Calculated properties

hydroxylated anatase TiO2(001) surface (4.7 terminal OH/nm²), C atom (bonded to H, C and N; 2.3 Å above the adsorbate-free surface's top heavy atom) of intact adsorbed imidazole, surface concentration Γ = 0.78 nm⁻²; PBEsol ΔSCF on r2SCAN+rVV10 geometries (remark: the real surface's full reconstruction is left out); core-level C 1s binding energy (from the vacuum level of the adsorbate-free surface, calibrated to one measured line) 291.54 eV
α-cristobalite SiO2(101) with 4.9 single silanols per nm², band of the Si-O stretch of OH bonded to Hf and Si (one mode per cell) at the reacting site after the step O-HfBr3* + NH3 → O-HfBr2(NH2)* + HBr (earlier: HfBr4 binds at O-H and loses Br as HBr), 1.6 nm² cell; r2SCAN+rVV10 (remark: such values missed their lab check in r2SCAN+rVV10; the product may have lower forms); harmonic wavenumber 830 cm-1; harmonic wavenumber with D in place of H 847 cm-1
a single Na adatom on bare tetragonal W2N(001), of the β-Mo2N type; rev-vdW-DF2 (remark: the same calculation in r2SCAN+rVV10 missed its lab check on metal adatoms; the surface is metastable, as it has a lower form); adsorption energy from the free atom (negative if bound) -1.727 eV
extra oxygen atom in an interstitial position near the boundary between Al2O3 (amorphous) and In2O3(001) (bixbyite), 0.0 Å into the amorphous Al2O3 from interface 2, bonded to 2 Al + 1 O at charge +2, bonded to 4 In at charge -2; TASK (remark: one site in one model; a metastable level in HSE06; the glass itself may hold the carrier; the same calculation in HSE06 missed its lab check); transition level above valence band of bixbyite In2O3 (+1/0) 0.71 eV
diamond cubic Si (Fd-3m, cubic), carbon–indium defect pair (C_i–In_Si), μ_tot(q = 0) = 1 μB, μ_tot(q = -1) = 0 μB; DD-r2SCAN (remark: such values missed their lab check); relaxation energy (charge 0, from the geometry of charge -1) 0.10 eV; Huang Rhys factor (charge 0, from the geometry of charge -1) 3.2; effective phonon energy (charge 0, along the 0/-1 configuration coordinate) 30 meV; relaxation energy (charge -1, from the geometry of charge 0) 0.10 eV; Huang Rhys factor (charge -1, from the geometry of charge 0) 3.2; effective phonon energy (charge -1, along the 0/-1 configuration coordinate) 31 meV
tetragonal ZrSiO4 (I41/amd, tetragonal), lanthanum at the zirconium position (LaZr), charge 0, spin 1/2, about C1 symmetry, nucleus: O with 1 Si at 1.65 Å and 1 Zr at 2.11 Å, with the most spin; PBEsol on HSE06 geometries (remark: the defect's images may have set the spin's place); isotropic ¹⁷O hyperfine coupling a -31.5 MHz; axial ¹⁷O hyperfine coupling b (A∥ = a + 2b) -66.8 MHz; quadrupole coupling eQVzz/h of ¹⁷O -6.08 MHz; net spin on the atom (in its Voronoi cell) 0.421 electrons
SiH3SiH2 adsorbed on Ni/Si-terminated NiSi(111) precovered with 1.3 iPr-amd per nm², 1.54 nm² cell, iPr-amd: N,N'-diisopropylacetamidinate; optB88-vdW//rev-vdW-DF2 (remark: the same calculation in rev-vdW-DF2 missed its lab check on clean surfaces; the clean surface's cell may differ in width); change in adsorption energy from the clean surface (positive if weaker) -0.13 eV
amorphous In-Ga-O with In:Ga = 1:5, Ga atom (bonded to 4 O; 2.92 Å from the defect) at an O vacancy holding one H (charge -1; as H on metal; the missing O was bonded to 3 Ga; nearest metals Ga at 1.8 Å, Ga at 1.8 Å, Ga at 2.0 Å, Ga at 3.3 Å and Ga at 3.6 Å); r2SCAN (remark: such values missed their lab check; a learned potential made the glass; metals trap two of the electrons, and in HSE06 such forms are almost never as stable as charge +1); quadrupole coupling C_Q of ⁷¹Ga -25.6 MHz; field-gradient asymmetry η 0.73
amorphous indium gallium zinc oxide with an atomic ratio of In:Ga:Zn = 1:3:6, O atom (bonded to 4 Zn; 3.52 Å from the defect) at an O vacancy holding one H (charge -1; as H on metal; the missing O was bonded to 3 In and 1 Zn; nearest metals In at 2.1 Å, Zn at 2.3 Å, In at 2.4 Å, In at 2.4 Å and In at 3.1 Å); LAK on r2SCAN geometries (remark: such values missed their lab check; a learned potential made the glass; it may ionize in a larger cell; metals trap two of the electrons, and in HSE06 such forms are almost never as stable as charge +1; the sign means little, as η is near 1); quadrupole coupling C_Q of ¹⁷O -1.98 MHz
4H-SiC, carbon–carbon defect pair (CSi–CSi), 4H polytype, charge +1, spin 1/2, on the quasi-cubic site of Si and the quasi-cubic site of Si, about C1 symmetry, nucleus: Si with 4 C at 1.88 to 1.92 Å, 4.29 Å from the atom with the most spin; DD-PBE0 on HSE06 geometries (remark: the isotropic part lacks core polarization); isotropic ²⁹Si hyperfine coupling a -19.2 MHz; axial ²⁹Si hyperfine coupling b (A∥ = a + 2b) -2.79 MHz
amorphous InGaZnO4 quenched at 3 K/ps, no defects; LAK ΔSCF on r2SCAN geometries (remark: such values missed their lab check; a learned potential made the glass); change in the mean binding-energy difference O 1s less Ga 2p (relative to crystalline β-Ga2O3, mean over 8 quenched samples) -0.23 eV; change in the mean binding-energy difference O 1s less Ga 2p (relative to crystalline β-Ga2O3, lowest of 8 quenched samples) -0.29 eV; change in the mean binding-energy difference O 1s less Ga 2p (relative to crystalline β-Ga2O3, highest of 8 quenched samples) -0.13 eV; scatter (1σ) of the change in the mean binding-energy difference O 1s less Ga 2p (over 8 quenched samples) 0.05 eV; change in the mean binding-energy difference O 1s less In 3d (relative to crystalline In2O3, mean over 8 quenched samples) 0.14 eV; change in the mean binding-energy difference O 1s less In 3d (relative to crystalline In2O3, lowest of 8 quenched samples) -0.01 eV
HfO2 film on the Si(001) substrate, Si atom (bonded to 1 Cl at 2.14 Å and 3 Si at 2.31 to 2.41 Å; bonded to the added Cl; 1.0 Å into the Si from the interface) at a Si dangling bond (backed by three Si) with added Cl (charge 0; at the interface) in a stack; PBEsol ΔSCF on HSE06 geometries (remark: atoms' shifts narrowly missed their lab check; one small model of the interface; the frozen core made Si's shifts 12% too large in test molecules); core-level Si 2p binding-energy shift (relative to the same atom without the defect) 0.41 eV; initial-state part of the Si 2p shift (relative to the same atom without the defect) 0.40 eV; final-state (screening) part of the Si 2p shift (relative to the same atom without the defect) 0.01 eV